Calculated properties

Task: estimate the r2SCAN+rVV10 result for ZrO2 (polar orthorhombic, No. 29) doped with Ca and Nb on 3.12% and 6.25% of the cation sites respectively (stress-free, one quasi-random Zr29Nb2CaO64 cell, uniform polarization reversal through the tetragonal structure).
Answer: volume per cation site (at the transition state) 34.02 Å³ and theoretical band gap (at the transition state) 3.75 eV